DFT results

[DFT (PBEsol)] AgCuPdSn in R3m, at 12 GPa: volume = 14.8 Å³ per atom